Calculations on an isolated Pd atom adsorbed on the basal plane of single-layer 1T-HfS2 with DFT (PBEsol) (remark: the same calculation in r2SCAN+rVV10 missed its lab check on metal adatoms) yield an adsorption energy from the free atom (negative if bound) of -4.042 eV.
With PBEsol on HSE06 geometries, we obtain for the (Nb(Hf)–La(Hf)) defect complex in baddeleyite-type hafnia (charge +1, spin 1/2, about C1 symmetry, nucleus: Hf with 7 O at 2.03 to 2.28 Å, 2.21 Å from the atom with the most spin) a net spin on the atom (in its Voronoi cell) of 0.005 electrons.
Calculations on an O atom (neighbours Zn at 1.91 Å (which has 3 O), Zn at 1.97 Å (4 O), Zn at 2.02 Å (4 O), Zn at 2.03 Å (4 O); 2.91 Å from the defect) at an O vacancy holding one H (charge +1; as H on metal; the missing O was bonded to 1 In and 3 Zn; nearest metals Zn at 1.8 Å, Zn at 2.0 Å, In at 2.4 Å, Zn at 2.5 Å and Zn at 3.0 Å) in amorphous In-Zn oxide (In:Zn = 1:3) with LAK on r2SCAN geometries (remark: such values missed their lab check; a learned potential made the glass) yield a quadrupole coupling C_Q of ¹⁷O of -1.91 MHz and a field-gradient asymmetry η of 0.86.
Calculations on the point defect Ir(Al) in Ru2Al3 in I4/mmm, tetragonal (the lowest of the inequivalent sites) with DFT (r2SCAN) (remark: not checked against measurements) yield a solution energy (against bulk Ir and bulk Al) of 2.10 eV.
With harmonic transition-state theory on r2SCAN+rVV10//rev-vdW-DF2, we obtain for the reaction Hf(CH3)2(NH3)Cp2* → Hf(CH3)2Cp2* + NH3* on Hf/N-terminated HfN(100) (remark: the same calculation in rev-vdW-DF2 missed its lab check on barriers; an adsorbed state has a lower form, perhaps behind a barrier; no saddle was found on the path) a log10 of the backward rate constant in s⁻¹ (300 °C, per site at unit coverages) of 13.1.
With r2SCAN on HSE06 geometries, we obtain for Co on La's site in hexagonal La2O3 in P-3m1 (charge +1, spin 5/2, about C3v symmetry, nucleus: Co with 4 O at 1.79 to 1.84 Å, part of the defect and with the most spin) (remark: not checked against measurements) a quadrupole coupling eQVzz/h of ⁵⁹Co of 72.8 MHz.
With r2SCAN+rVV10, we obtain for the removal of one surface atom as H2O(g) on F-decorated α-quartz SiO2(0001) (9.7 per nm²) after adsorption of 1.4 HF per nm² (1.44 nm² cell) (remark: not checked against measurements; a rebuilt layer, which a real surface needn't reach; an upper bound) a removal energy (at the easiest site found, with any ligands taken from the surface) of 0.35 eV.
Calculations on an O atom (bonded to 2 Ga and 1 Zn; 3.15 Å from the defect) at an O vacancy holding one H (charge +1; as H on metal; the missing O was bonded to 2 Ga and 1 Zn; nearest metals Ga at 1.7 Å, Zn at 1.8 Å, Ga at 3.0 Å, Zn at 3.3 Å and Ga at 3.5 Å) in amorphous gallium zinc oxide with an atomic Ga:Zn ratio of 2:1 with HSE06 on r2SCAN geometries (remark: such values missed their lab check; a learned potential made the glass) yield a quadrupole coupling C_Q of ¹⁷O of 4.92 MHz.
Calculations on the (Cl(C)–C(Si)) defect complex in 4H-silicon carbide (4H polytype, charge +2, spin 1/2, on the hexagonal site of Si and the quasi-cubic site of C, about Cs symmetry, nucleus: C with 1 C at 1.57 Å and 3 Si at 1.91 to 1.95 Å, 1.57 Å from the atom with the most spin, mean of 2 alike) with hybrid DFT (HSE06) yield a principal ¹³C hyperfine value (smallest in size) of -13.8 MHz, a principal ¹³C hyperfine value (middle in size) of -17.9 MHz, a principal ¹³C hyperfine value (largest in size) of -19.8 MHz and a core-polarization part of the isotropic ¹³C hyperfine coupling of 1.19 MHz.
With hybrid DFT (HSE06), we obtain for Ta on Hf's site in HfZrO4 in Pc (polar orthorhombic phase, Hf and Zr in alternate (001) planes, charge -1, spin 1, about C1 symmetry, nucleus: Hf with 7 O at 2.05 to 2.27 Å, 3.53 Å from the atom with the most spin) (remark: hardly checked against measurements for such a metal; the isotropic part lacks core polarization) an isotropic ¹⁷⁷Hf hyperfine coupling a of 5.86 MHz and an axial ¹⁷⁷Hf hyperfine coupling b (A∥ = a + 2b) of 0.24 MHz.
Calculations on a single manganese adatom at a close-packed step of V(110) with transition-state theory on r2SCAN+rVV10 with PBEsol's prefactor (remark: this method missed its lab check on barriers; the program warned about an electronic state; functionals disagree on its spin) yield a rate per path of hopping on the terrace (25 °C) of 1.2e+10 s⁻¹ and a rate per path of hopping on the terrace (100 °C) of 3.4e+10 s⁻¹.
Calculations on Si-O bond breaking by H3PO4(aq) in SiO2 modeled as a Si(OSiH3)F2-OSiH3 cluster (1 further explicit water, etchant at 1 mol/L, associative path) with ωB97M-V/SMD//B3LYP-D4 (remark: this method missed its lab check) yield an electronic energy of the reactant complex relative to the separated reactants of -42.5 kJ/mol, an electronic energy of the first transition state relative to the separated reactants (Si-O forms) of -30.7 kJ/mol, an electronic energy of the intermediate relative to the separated reactants (adduct) of -37.9 kJ/mol, an electronic energy of the second transition state relative to the separated reactants (Si-O breaks and H transfer) of -3.1 kJ/mol and an electronic energy of the product complex relative to the separated reactants of -27.8 kJ/mol.
Calculations on the reaction O-H* + TiI4 → O-TiI3* + HI (first ligand exchange) on hydroxylated anatase TiO2(001) with 4.7×10¹⁴ cm⁻² terminal OH groups (1.28 nm² cell) with transition-state theory on rev-vdW-DF2//r2SCAN+rVV10 (remark: r2SCAN+rVV10 missed its lab check on barriers; a lower path may exist; the products lie above the transition state; the saddle may be that of another motion) yield a log10 of the rate constant of crossing the barrier in s⁻¹ (from an intermediate, 300 °C) of 5.7 and a log10 of the rate constant of crossing the barrier in s⁻¹ (from an intermediate, 400 °C) of 6.9.
With rev-vdW-DF2, we obtain for an ordered monolayer of the phosphonic acid C8H19O3P (R-PO(OH)2 → RPO3H* + ½ H2, R = octyl) on bare NiAl(110) (3.46 molecules per nm², 2 per cell) (remark: this kind of calculation missed its lab check) a monolayer thickness (from the uncoated surface's top atom to the molecules', not counting H) of 10.1 Å.
Calculations on a Ru atom (in C7H9Ru; bonded to 5 C, and to O and 3 Ir of the surface) of the adsorbed product of the step Ru(EtCp)2 → Ru(EtCp)* + EtCp* on (111) surface of iridium with 25% of its fcc hollows occupied by oxygen in a 2×2 superstructure (coverage 0.98 per nm²) with r2SCAN ΔSCF on r2SCAN+rVV10 geometries (remark: its lab check passed, but had no case like this; its calibration, in a metal, may not carry over; the product may have lower forms; less sure for a transition metal in a compound) yield a core-level Ru 3d5/2 binding energy (from the Fermi level, calibrated to one measured line) of 279.98 eV.
With PBEsol at r2SCAN's lattice, we obtain for the (O(C)–O(C)) defect complex in diamond (carbon) (charge +1, Cs symmetry, atom: the defect's O with the shorter distance to its nearest C, with 2 C as neighbours) a single-atom (Einstein) wavenumber (stiffest axis, with all other atoms held, 96-site cell, one k-point) of 829 cm-1.